r2SCAN+rVV10 run on a-Zn2SiO4, reaction Zn-O + CH3OH → Zn-OCH3 + H-O of one molecule with one Zn-O bond, representative Zn–O bond of 1.97 Å, attacked Zn 4-coordinated by O, leaving O bonded to 1 Si and 2 Zn at 117° and 130° to the bond, reactant complex with the molecule alongside (remark: a learned potential made the glass; other bonds change too) finished: partial charge of the attacked zinc from Bader analysis = 1.37 e, Bader charge on the leaving O atom = -1.46 e, AIM charge on the oxygen atom from the reactant molecule = -1.25 e, net Bader charge on the transferring H = 0.66 e
r2SCAN+rVV10 run on a-InGaZnO4, reaction Zn-O + NH3 → Zn-NH2 + H-O of one molecule with one Zn-O bond, at one 1.97 Å bond picked as typical, with the attacked Zn bonded to 5 O, and the leaving O to 1 Ga, 1 Zn and 1 In at angles of 99° and 126° to the bond, at the transition state (remark: a learned potential made the glass; other bonds change too; the attacked bond doesn't fully break) finished: partial charge of the attacked zinc from Bader analysis = 1.31 e, Bader charge on the leaving O atom = -1.30 e, AIM charge on the nitrogen atom from the reactant molecule = -1.45 e, net Bader charge on the transferring H = 0.59 e
r2SCAN+rVV10 run on amorphous ZnSnO3, reaction Zn-O + H2 → Zn-H + H-O of one molecule with one Zn-O bond, at one 2 Å bond picked for a low transition state, with the attacked Zn bonded to 4 O, and the leaving O to 1 Zn and 2 Sn at angles of 102° and 117° to the bond, before the molecule comes (remark: a learned potential made the glass) finished: partial charge of the attacked zinc from Bader analysis = 1.34 e, Bader charge on the leaving O atom = -1.28 e